Computed values

TlDyP₂Se₆ (P2₁) was studied in r²SCAN+rVV10, where its C44 equals 21.6 GPa, its C55 equals 13.2 GPa, its C66 equals 19.4 GPa, its C15 equals 0.5 GPa, its C25 equals 2.3 GPa and its C35 equals 3.0 GPa. Zn₉Mn₃(PO₄)₈ (P-1) was studied in r²SCAN+U, where its C45 equals 1.7 GPa, its C46 equals 0.9 GPa and its C56 equals -0.7 GPa. Within r2SCAN meta-GGA, Ca₂CuAl₃ (P6₃/mmc) is found to have a mean atoms-in-molecules (AIM) basin volume for Ca of 14.2 Å³, a mean atoms-in-molecules (AIM) basin volume for Cu of 23.5 Å³ and a mean atoms-in-molecules (AIM) basin volume for Al of 22.6 Å³. Within r²SCAN+rVV10, Cs2NaTl3Br6 (C2/m) is found to have a mean atomic volume of 38 Å^3/atom. Ca3Mg2Cu4 (C2/m) was studied in r2SCAN meta-GGA, where its hyperbolic bandwidth equals 0.00 eV and its mean imaginary dielectric constant ε₂ due to interband transitions at wavelengths of 800 to 2500 nm equals 34. Within r²SCAN+rVV10, Cs3LaY2S6 (C2/m) is found to have a C44 of 25.7 GPa, a C55 of 25.7 GPa, a C66 of 29.0 GPa, a C15 of -9.9 GPa, a C25 of 9.9 GPa and a C35 of 0.0 GPa. Within r2SCAN meta-GGA, Y₂Co₃Ru (R-3m) is found to have a nearest-neighbour bond length d(Co–Ru) of 2.57 Å and a nearest-neighbour bond length d(Y–Co) of 2.98 Å. Within r²SCAN+rVV10, Y₂ScZrSb₂ (Immm) is found to have a Zr-site μ_spin magnitude (incl. SOC) of 0.92 μB. Within r²SCAN+U shifted to the HSE06 gap, SrFeO₂Cl (C2/m) is found to have a refractive index approximately perpendicular to (001) at a wavelength of 589 nm of 1.82, a real part of the refractive index at 589 nm with the electric field 16° off the a axis of 1.93 and a principal refractive index at 589 nm (16° from b) of 1.96. Within r2SCAN meta-GGA, La4AgZn2Al (R-3m) is found to have a shear modulus of elasticity of 24.3 GPa, a Young's modulus E of 62.9 GPa, a Poisson's ratio of 0.29, a density of 6.27 g/cm^3, a bulk modulus of elasticity of 50.4 GPa and a universal anisotropy of 1.0. Within r2SCAN meta-GGA, Y2FeIr3 (R-3m) is found to have a shear modulus of elasticity of 73.6 GPa, a Young's modulus E of 194 GPa, a Poisson's ratio of 0.32, a density of 12.8 g/cm^3, a bulk modulus of elasticity of 178 GPa and a universal anisotropy of 0.51. Within r2SCAN meta-GGA, ZrCu (Pnma) is found to have a Fermi-level density of states of 0.60 per eV per atom. Within r²SCAN+rVV10, Li₃Y₃ZrTe₈ (R-3m) is found to have a ΔEf of -1.4 eV per atom. Within r²SCAN+rVV10, K₆TcAs₄ (P6₃mc) is found to have a nearest-neighbour bond length d(Tc–As) of 2.37 Å and a nearest-neighbour bond length d(K–As) of 3.30 Å. K₂ZnSiSe₄ (Fddd) was studied in HSE06 hybrid DFT, where its theoretical min. direct gap equals 3.60 eV and its bandgap calculated with spin–orbit coupling (SOC) equals 3.58 eV. Within r2SCAN meta-GGA, TiAl3-type Pd3Tl (I4/mmm) is found to have a mean atoms-in-molecules (AIM) basin volume for Pd of 16.2 Å³ and a mean atoms-in-molecules (AIM) basin volume for Tl of 17.4 Å³. RhCuZn₂ (I4/mmm) was studied in r2SCAN meta-GGA, where its Fermi-level density of states equals 0.25 per eV per atom. Ba₃Rh₂Zn₄ (C2/m) was studied in r2SCAN meta-GGA, where its ΔEf equals -0.3 eV per atom. Within r²SCAN+U, Li₆CoBr₈ (Fm-3m) is found to have a maximum spin moment within an atomic sphere of 2.68 μB. Ca₂Ni₅Sb₃ (Cmc2₁) was studied in r2SCAN meta-GGA, where its mean atoms-in-molecules (AIM) basin volume for Ca equals 13.8 Å³, its mean atoms-in-molecules (AIM) basin volume for Ni equals 14.9 Å³ and its mean atoms-in-molecules (AIM) basin volume for Sb equals 25.7 Å³. HgCrCl₂ (C2/m) was studied in r²SCAN+U+rVV10, where its nearest-neighbour bond length d(Cr–Cl) equals 2.36 Å and its nearest-neighbour bond length d(Hg–Cr) equals 2.92 Å. Within r2SCAN meta-GGA, Ca₅CdO₆ (C2/m) is found to have a Cd 4d orbital occupancy per atom of 10, an occupied Cd 4d band centre relative to the VBM of -6.37 eV, an O 2p orbital occupancy per atom of 5.4 and an occupied O 2p band centre relative to the VBM of -1.15 eV. RbKGeSe₂S (C2/m) was studied in r²SCAN+rVV10 shifted to the HSE06 gap, where its refractive index at 589 nm for light polarized along b equals 2.14, its real part of the refractive index at 589 nm with the electric field 11° off the a axis equals 2.17 and its refractive index at 24° from [001] at a wavelength of 589 nm equals 2.25. Within r²SCAN+rVV10, PbYCuTe₃ (Cmcm) is found to have a magnitude of e²qQ/h at the Cu site of 4.12 MHz and a highest ν_NQR(Cu) of 2.07 MHz. LaNiO₂(O₂) (P-1) was studied in r²SCAN+U, where its average electron effective mass equals 4.00 m₀. Within r2SCAN meta-GGA, La2ZrIr3Ge4 (P-4m2) is found to have a free-carrier plasma frequency of 3.98 eV, a root-mean-square Fermi velocity of 4.60 ×10⁵ m/s, a λ × ρ0 of 15.1 ×10⁻¹⁶ Ω m², a lowest plasma frequency ωp of 2.70 eV, an ωp,max of 4.49 eV and a ρλ product along the best axis of 12.5 ×10⁻¹⁶ Ω m². Within r2SCAN meta-GGA, LuNiSn4 (Cmmm) is found to have a C11 of 124 GPa, a C12 of 47.9 GPa, a C13 of 65.6 GPa, a C22 of 113 GPa, a C23 of 45.9 GPa and a C33 of 115 GPa. Within r2SCAN meta-GGA, CoPd₃ (I4/mmm) is found to have a nearest-neighbour bond length d(Co–Pd) of 2.70 Å and a smallest palladium–palladium separation d_min of 2.70 Å. Within r²SCAN+rVV10, TaNb₂Te₄S₂ (P3m1) is found to have a net spin moment of 0.1 μB per atom. Within r2SCAN meta-GGA, Y₅Co₂Au₂ (P-1) is found to have a maximum spin moment within an atomic sphere of 1.30 μB and a relative energy of the lowest-lying non-altermagnetic spin structure (lowest altermagnet taken as zero) of -47 meV per magnetic atom. La₃FeC₄ (C2/m) was studied in r2SCAN meta-GGA, where its ΔEf equals -0.2 eV per atom. Within r²SCAN+U, La4FeO8 (Cmmm) is found to have an O 2p orbital occupancy per atom of 4.8 and an occupied O 2p band centre relative to the VBM of -1.86 eV.